Lu2Co3NiSi4 (Ibam), Ibam order with 50% unlike pairs / PBEsol / mean density of states in a window of roughly ±0.4 eV centred on E_F 0.638 states/eV per atom / energy relative to the C222 ordering 1.392 meV/atom
intermetallic Y4CoRh5Sn4 (Pm), lattice parameters set to Sc4CoRh5Sn4 values / r2SCAN (remark: doubtful: the average over energy may be far from the value at the Fermi level itself, and can even change the other way) / mean density of states in a window of roughly ±0.4 eV centred on E_F 0.511 states/eV per atom
GeCl3 (R-3) / HSE06+D3 / theoretical density 2.249 g cm⁻³ / average distance from each atom to its closest neighbor 2.122 Å / cell length a 6.490 Å / unit cell dimension c 21.74 Å / average distance from the Cl site to its first coordination shell 2.122 Å
CdCl2 (cadmium chloride) (R-3m) / rev-vdW-DF2 / Voigt–Reuss–Hill shear modulus 10.72 GPa / polycrystalline Young's modulus (Hill) 27.85 GPa / stiffness matrix element C11 55.26 GPa / stiffness matrix element C12 22.02 GPa / stiffness matrix element C13 12.27 GPa